DFT results

Formula  Space group  Case  Method  Remark  Result
CGeSi6  Pmm2  neutral vacancy on the silicon sublattice (site 4 of 6), 32-atom supercell  GGA-PBEsol  -  density of states N(E) averaged over approximately EF ± 0.4 eV 0.151 states/eV per atom
Co2Sn3V  Cmmm  -  rMS-RPBEl  -  density of states N(E) averaged over approximately EF ± 0.4 eV 0.622 states/eV per atom; spin polarization near the Fermi level -7.99 %; highest spin magnetic moment among all atomic sites 1.907 μB
Cu4InMg  F-43m  gold substitutional on copper, sublattice concentration 1/16  TM  -  density of states N(E) averaged over approximately EF ± 0.4 eV 0.399 states/eV per atom
A15 PtTa3  -  -  HSE  -  density of states N(E) averaged over approximately EF ± 0.4 eV 0.733 states/eV per atom
Ti3Mo2Ni  P4/mmm  -  LDA  -  density of states N(E) averaged over approximately EF ± 0.4 eV 1.103 states/eV per atom
AlMgRu4Sc2  P4/mmm  germanium substitutional on aluminum, sublattice concentration 1/4  GGA-PBEsol  -  density of states N(E) averaged over approximately EF ± 0.4 eV 0.975 states/eV per atom
Hf3Ir2Au3  P-62m  -  vdW-DF2  doubtful  density of states N(E) averaged over approximately EF ± 0.4 eV 0.510 states/eV per atom
Co10IrNi3  P3m1  manganese substitutional on nickel (site 2 of 3), 11.1% Mn-doped  GGA-PBEsol  -  density of states N(E) averaged over approximately EF ± 0.4 eV 1.073 states/eV per atom; spin polarization near the Fermi level -37.98 %; net spin magnetic moment per cell 54.2 μB; highest spin magnetic moment among all atomic sites 2.123 μB
Cu4LaPt  F-43m  -  GGA-PBEsol  -  density of states N(E) averaged over approximately EF ± 0.4 eV 0.450 states/eV per atom
Mg2Pd9Ta  P4/mmm  cadmium substitutional on magnesium, sublattice concentration 1/8  GGA-PBEsol  -  density of states N(E) averaged over approximately EF ± 0.4 eV 0.710 states/eV per atom
CIn2Ni6  Fm-3m  neutral vacancy on the indium sublattice, 36-atom supercell  LDA  -  density of states N(E) averaged over approximately EF ± 0.4 eV 0.513 states/eV per atom
Au3Sb2  P2_1/c  gallium substitutional on gold (6-fold site), sublattice concentration 1/18  rev-vdW-DF2  -  density of states N(E) averaged over approximately EF ± 0.4 eV 0.349 states/eV per atom